First-principles data

When a Ru substitutional on Hf in monoclinic HfO2 (space group P21/c) (charge -2, atom: Hf with 7 O at 1.97 to 2.28 Å, 3.9 Å from the defect) is calculated with r²SCAN, the ground-state Bader charge of Hf is 2.61 e and the change in Hf Bader charge relative to the perfect crystal is -0.04 e.